* ZrTeS in P2_13, cubic: r2SCAN+rVV10 net moment 0.00 μB per atom